H_i in a-Sn-Zn-O (Sn:Zn = 1:1) (155-atom supercell, sample 4) was studied in HSE06 + transition-state theory with r²SCAN prefactors (remark: a learned potential made the glass; the activation energy is too high, to judge by measurements on In-Ga-Zn oxides), where its activation energy of diffusion for the defect in the +1 charge state, 100–400 °C equals 1.18 eV and its log10 of the frequency factor D0 for diffusion in cm²/s, charge +1, 100–400 °C equals -1.9.
Within PBEsol on r²SCAN+rVV10 geometries, perovskite SrZrO3 with 1 Zn for Zr and 2 La for Sr in 8 formula units (lowest arrangement found, stress-free, space group P1, pseudocubic axes a ≤ b ≤ c) (remark: not checked against measurements) is found to have an average strontium Born charge along a of 2.52 e, an average Born dynamical charge of Sr along b of 2.52 e, a mean cc component of the Born effective charge tensor of Sr of 2.58 e, an average lanthanum Born charge along a of 3.85 e, an average Born dynamical charge of La along b of 4.34 e and a mean cc component of the Born effective charge tensor of La of 4.01 e.
Within r²SCAN-D4/SMD//B3LYP-D4, the aqueous cleavage of the Si-O bond of Si(C(CH3)3)(CH3)2-OSiH3 (a cluster model of a silylated oxide or low-k film) by HF2⁻ (3 additional explicit waters, etchant concentration 1 mol/L, associative mechanism, alternative to the lowest-energy path located) (remark: this method missed its lab check) is found to have a Gibbs free energy barrier at 25 °C (largest rise from the reactants or any preceding minimum) of 101.6 kJ/mol.
Within rev-vdW-DF2, CH2CC adsorbed on the Ir(100) surface is found to have a net charge of the adsorbed species by Bader analysis of -0.46 e, a ΔΦ (after minus before adsorption) at one adsorbate per 1.19 nm² of -0.35 eV and a harmonic ν_max of the adsorbate of 3116 cm^-1.
the gas-phase dissociation CrO2H(NMe2)⁺ (rearranged) → CrO2(NMe2) + H⁺ was studied in ωB97M-V//ωB97X-D3(BJ) (remark: not checked against measurements; unsure, as CCSD(T) disagrees; the double hybrid and the other functionals disagree; spin-contaminated), where its energy change on dissociation at 0 K equals 9.12 eV.
Ga at the Σ3 (112)[1-10] symmetric tilt grain boundary in fcc Cu (one solute atom per 0.63 nm²) was studied in DFT-r2SCAN (remark: not checked against measurements), where its E_seg^FS (substitutional site in bulk Cu → most stable site on either fracture surface, negative = bound) equals -0.48 eV.
Within finite-field PBEsol, those unreacted O-H bonds that were held in place (2 per cell) around the step O-H* + O-Ru(EtCp)* → (O)2Ru* + EtCpH (earlier: Ru(EtCp)(dmpd) binds at O-H and loses dmpd as Hdmpd; dmpd = 2,4-dimethylpentadienyl) on amorphous SiO2 with 4.1 OH/nm² (1.5 nm² supercell) (remark: not checked against measurements; one small patch, and a learned potential made the glass; the product may have lower forms; each bond is taken as a local mode) is found to have a total IR absorption intensity of these bonds' stretches in the step's product state (E-field along the surface normal) of 58 km/mol.
a single interstitial Ti atom in a-HfO2 (total charge +1, EF halfway between the band edges, sample mean over cells with the metal at each cell's lowest-energy site) was studied in r²SCAN+rVV10 on r²SCAN geometries (remark: not checked against measurements; a learned potential made the glass; an electronic state is unsure; the glass settled further in some cells; charge or spin leaves the guest in some cells), where its solution energy referenced to bulk Ti equals -1.14 eV and its solution energy relative to an isolated Ti atom equals -6.01 eV.
a single B adatom on bare MgO(100) was studied in transition-state theory on PBEsol with r²SCAN+rVV10's prefactor (remark: the same calculation in r2SCAN+rVV10 missed its lab check on barriers), where its hopping rate per path in the easiest direction at 25 °C equals 4.4e-08 s⁻¹, its hopping rate per path in the easiest direction at 100 °C equals 0.00052 s⁻¹, its hopping rate per path in the easiest direction at 250 °C equals 24 s⁻¹ and its hopping rate per path in the easiest direction at 400 °C equals 9300 s⁻¹.
Within DD-RSH-CAM, an interstitial titanium atom in BiSbTe3 (#10) (ordered alloy) (remark: this charge state isn't settled) is found to have a shortest Ti–Te separation, defect charge +3 of 2.81 angstrom and a shortest Ti–Te separation, defect charge +2 of 2.90 angstrom.
Within DFT-r2SCAN, N on O's site next to a vacancy of O in rhombohedral LaAlO3 (R-3c) (in its lowest form at each charge) (remark: rough, as the host's stress is far from linear; the supercell may bias an open shell's anisotropy; not checked against measurements) is found to have a lowest principal value of the force dipole tensor at defect charge q = 0 (positive when it dilates the crystal) of -2.6 eV, an intermediate principal elastic dipole component, charge 0 (sign convention: positive = expansive) of 2.7 eV and a largest principal value of the elastic dipole tensor in charge state 0 (positive for lattice expansion) of 4.6 eV.
Within ωB97M-V//r²SCAN+rVV10, the reaction O-H* + SiH(NMe2)3 → O-SiH(NMe2)2* + HNMe2 (first ligand exchange) on hydroxylated m-ZrO2 ((-111)) with surface densities of 2.3 terminal OH, 2.3 bridging OH and 2.3 H2O per nm² (surface cell area 1.33 nm²) (remark: r2SCAN+rVV10 missed its lab check on barriers) is found to have an Ea (relative to the adsorbed state) of 0.40 eV, a transition state energy with respect to the isolated reactants of -0.53 eV, an activation energy of the reverse reaction starting from the adsorbed products of 1.19 eV and an overall barrier height, largest energy difference between any state and a later, higher one, counting desorption of 0.55 eV.
Within TASK, substitutional indium (In_Hf) near the interface in an amorphous HfO2-on-InGa3Zn2O8 stack, both layers amorphous (2.2 Å from interface 2 in a-HfO2, coordinated by 6 O) (remark: one site in one model; shallow levels aren't counted) is found to have a stable charge state q at EF = EV (amorphous InGa3Zn2O8) of 1 e and a q(EF = E_CBM), a-InGa3Zn2O8 of -1 e.
the gas-phase dissociative ionization e⁻ + LaCp2H → LaCpH⁺ + Cp + 2 e⁻ was studied in B2GP-PLYP-D3(BJ)//ωB97X-D3(BJ) (remark: not checked against measurements), where its thermochemical threshold at 0 K equals 9.50 eV.
Within PBEsol on HSE06 geometries, a molybdenum-for-aluminum substitution in sapphire (Al2O3) (charge -1, spin 1, about C3 symmetry, nucleus: O with 3 Al at 1.80 to 1.93 Å and 1 Mo at 2.10 Å, 2.1 Å from the atom with the most spin, mean of 3 alike) is found to have a ¹⁷O isotropic hyperfine coupling constant of 0.60 MHz, an A_dip(¹⁷O) (A∥ = A_iso + 2A_dip) of 1.81 MHz, a ¹⁷O NQCC of 2.32 MHz and a Voronoi atomic spin population ρ of 0.071 electrons.
the aqueous reaction with reactants SiF3(CH2SiH3) and H2O2 and products SiF3(OCH2SiH3) and H2O (1 mol dm⁻³ in pure water, undissociated forms, no explicit solvent) was studied in ωB97M-V/C-PCM//B3LYP-D4 (remark: checked against only a few measurements), where its free energy of reaction ΔGr (T = 25 °C) equals -293.1 kJ/mol.
(Sc, W)-codoped t-ZrO2 (P42/nmc) with dopants on 12.5% and 6.25% of cation sites, respectively (zero external stress, random alloy modelled by one Zr26Sc4W2O64 SQS) was studied in DFT-HSE06 (remark: not checked against measurements; the tetragonal cell is distorted, and is tetragonal only on average), where its smallest pseudocubic lattice constant equals 5.063 angstrom, its intermediate-length cell edge in the pseudocubic setting equals 5.083 angstrom and its maximum pseudocubic lattice parameter equals 5.212 angstrom.
Within DFT-PBEsol, Mn5 cluster adsorbed on clean RuO2(110) (remark: the slab's magnetism may be an artefact; the same calculation in r2SCAN+rVV10 missed its lab check; reactions weren't searched for, so a lower one may exist) is found to have an energy of the configuration with broken surface bonds relative to the lowest-energy intact one of -0.78 eV.
the reaction AlH3(N(CH3)3)* → AlH2(N(CH3)3)* + H* on Al/Ir-terminated IrAl(110) precovered with 2.9 CH2CHCH2 per nm² (1.02 nm² surface supercell) was studied in harmonic transition-state theory on optB88-vdW//rev-vdW-DF2 (remark: the same calculation in rev-vdW-DF2 missed its lab check on clean surfaces' barriers; only an estimate, as no saddle converged; may be too fast, as any rise to the separated fragments isn't counted), where its log10(sr) at 300 °C, with sr the reactive sticking coefficient without blocking by the layer equals 0.0.
Within DFT-r2SCAN, BAs (F-43m) with 3.12% of the B atoms replaced by Si (1.1×10²¹ cm⁻³) (periodic dopants in charge state q = 0, undoped lattice parameters from r2SCAN, w/o SOC) (remark: not checked against measurements) is found to have a M_rms·V_cell for dopant scattering of electrons (q = 0.66 Å⁻¹, states 0.01 eV from Ec) of 17 eV Å³.
the transition state for inward diffusion of N at NiAl(110) with mixed Al/Ni termination (weakest-bound atom of a 10.0 atoms/nm² N adlayer (7 per supercell), between its preferred adsorption site and its preferred subsurface site in the top 2.15 Å, others still adsorbed) was studied in rev-vdW-DF2 (remark: the layer reconstructs the surface, and other reconstructions may be lower), where its height h of N above the top atoms of the bare surface equals -0.96 angstrom, its closest nitrogen–nickel contact distance equals 1.85 angstrom, its closest nitrogen–aluminum contact distance equals 1.88 angstrom, its r(N···N) to the closest other N in the layer equals 2.66 angstrom and its q_Bader(N) equals -1.72 e.
Within transition-state theory on rev-vdW-DF2//r²SCAN+rVV10, the reaction O-SnI3* + H2O → O-SnI2(OH)* + HI (co-reactant's ligand exchange; following O-H* + SnI4 → O-SnI3* + HI; the grafted Sn is bonded to one O and one OH of the surface) on hydroxylated rutile SnO2(110), with 4.7 terminal OH and 4.7 bridging OH per nm² (1.29 nm² cell) (remark: r2SCAN+rVV10 missed its lab check on barriers; sensitive to the slab's thickness; the products lie above the transition state; the saddle may be that of another motion) is found to have a log10 of the rate constant (s⁻¹) for reaction from the adsorbed state at 300 °C of 4.8 and a log10 of the rate constant (s⁻¹) for reaction from the adsorbed state at 400 °C of 6.2.
Within PBEsol on HSE06 geometries, a zinc-for-gallium substitution paired with a titanium-for-gallium substitution in β-Ga2O3 (charge +1, spin 1/2, on the Ga site with 4 O at a mean 1.84 Å and the Ga site with 6 O at a mean 2.00 Å, about C1 symmetry, nucleus: Ga with 6 O at 1.93 to 2.07 Å, 2.04 Å from the atom with the most spin) is found to have a Voronoi atomic spin population ρ of -0.004 electrons.
[Ga(H2O)6]³⁺(aq) + C6H12NO4⁻(aq) ⇌ [Ga(C6H12NO4)(H2O)2]²⁺(aq) + 4 H2O (ligand, in any protonation state: bicinate) was studied in LC-ωPBE-D3(BJ)/SMD//B3LYP-D4 with no outer waters (remark: the same calculation in ωB97M-V/SMD missed its lab check; the method's mean absolute error on like measurements is 10.4 log units), where its log10 of the stability constant at 25 °C equals 27.5.